{"formula": "tetragonal Mn₂CoCuSe₄", "sg": "I4̄, No. 82", "xc": "r2SCAN", "net magnetic moment μ [μB per atom]": 0.75}
{"formula": "orthorhombic GaBiY₂O₆", "sg": "Cmc2₁, No. 36", "xc": "r2SCAN", "net magnetic moment μ [μB per atom]": 0.00}
{"formula": "tetragonal Mo₂AgLuO₈", "sg": "I4̄, No. 82", "xc": "r2SCANh", "net magnetic moment μ [μB per atom]": 0.00}
{"formula": "TlSbF4", "sg": "P21/c", "xc": "r2SCAN", "net magnetic moment μ [μB per atom]": 0.00}
{"formula": "Ca2Ru3Rh3B4", "sg": "P6/mmm", "xc": "r2SCAN", "remark": "the magnetic order is undecided", "net magnetic moment μ [μB per atom]": 0.10}
{"formula": "hexagonal HgKSb", "sg": "P6₃/mmc, No. 194", "xc": "HSE06", "net magnetic moment μ [μB per atom]": 0.00}
{"formula": "Mg4ReN5", "sg": "I-4", "xc": "r2SCAN", "net magnetic moment μ [μB per atom]": 0.00}
{"formula": "rhombohedral SnAsTe₃", "sg": "R3m, No. 160", "xc": "r2SCAN+rVV10", "net magnetic moment μ [μB per atom]": 0.00}
{"formula": "orthorhombic Co₂La₂O₅", "sg": "Ima2, No. 46", "xc": "r2SCAN", "net magnetic moment μ [μB per atom]": 0.00}
{"formula": "NeLaOBr", "sg": "P4/nmm", "xc": "r2SCAN+rVV10", "net magnetic moment μ [μB per atom]": 0.00}
{"formula": "monoclinic Cu₂BiLaS₄", "sg": "Pc, No. 7", "xc": "r2SCAN", "net magnetic moment μ [μB per atom]": 0.00}
{"formula": "Tb2IrAl4Si2", "sg": "I4/mmm", "xc": "PBE", "remark": "4f moments left out", "net magnetic moment μ [μB per atom]": 0.00}
{"formula": "monoclinic BeCu₃LuS₄", "sg": "Pc, No. 7", "xc": "r2SCAN", "net magnetic moment μ [μB per atom]": 0.00}
{"formula": "VMn2H2", "sg": "C2/m", "xc": "r2SCAN", "net magnetic moment μ [μB per atom]": 0.00}
{"formula": "tetragonal Mn₂RbP₂", "sg": "I4/mmm, No. 139", "xc": "r2SCAN", "net magnetic moment μ [μB per atom]": 0.00}
{"formula": "TiNiAs", "sg": "P63mc", "xc": "r2SCAN", "net magnetic moment μ [μB per atom]": 0.00}
{"formula": "AgCr2S4", "sg": "R3m", "xc": "r2SCAN+rVV10", "remark": "the magnetic order is undecided", "net magnetic moment μ [μB per atom]": 0.72}
{"formula": "cubic Rh₃EuB", "sg": "Pm3̄m, No. 221", "xc": "PBE", "net magnetic moment μ [μB per atom]": 1.19}
{"formula": "cubic MnO₂", "sg": "Fd3̄m, No. 227", "xc": "B3LYP", "net magnetic moment μ [μB per atom]": 0.00}
{"formula": "NdRhSn", "sg": "P-62m", "xc": "PBE", "remark": "4f moments left out", "net magnetic moment μ [μB per atom]": 0.00}
{"formula": "rhombohedral Zn₂Ca₂GeN₄", "sg": "R3̄m, No. 166", "xc": "r2SCAN", "net magnetic moment μ [μB per atom]": 0.00}
{"formula": "CsMn4As3", "sg": "P-3m1", "xc": "r2SCAN+rVV10", "net magnetic moment μ [μB per atom]": 0.00}
{"formula": "rhombohedral U₄ON₃", "sg": "R3̄m, No. 166", "xc": "r2SCAN", "net magnetic moment μ [μB per atom]": 0.00}
{"formula": "monoclinic PCl₃", "sg": "P2₁, No. 4", "xc": "r2SCAN+D4", "net magnetic moment μ [μB per atom]": 0.00}
{"formula": "tetragonal Ag₂Gd", "sg": "I4/mmm, No. 139", "xc": "r2SCAN", "net magnetic moment μ [μB per atom]": 0.00}
{"formula": "tetragonal Tc₂Ba₃O₇", "sg": "I4/mmm, No. 139", "xc": "r2SCAN", "net magnetic moment μ [μB per atom]": 0.00}
{"formula": "alpha-cristobalite SiO2", "sg": "P41212", "xc": "PBE", "net magnetic moment μ [μB per atom]": 0.00}
{"formula": "trigonal TiFe₃BaO₇", "sg": "P312, No. 149", "xc": "r2SCAN+U", "net magnetic moment μ [μB per atom]": 0.00}
{"formula": "monoclinic SnCu₂Te₃", "sg": "Cc, No. 9", "xc": "r2SCAN+rVV10", "net magnetic moment μ [μB per atom]": 0.00}
{"formula": "monoclinic CrCoI₄", "sg": "Pc, No. 7", "xc": "r2SCAN+U+rVV10", "remark": "the magnetic order is undecided", "net magnetic moment μ [μB per atom]": 0.17}
{"formula": "monoclinic TiHfN₂Cl₂", "sg": "P2₁/m, No. 11", "xc": "r2SCAN+rVV10", "net magnetic moment μ [μB per atom]": 0.00}
{"formula": "rhombohedral Ni₃MgGe₂O₈", "sg": "R3̄m, No. 166", "xc": "r2SCAN+U", "net magnetic moment μ [μB per atom]": 0.00}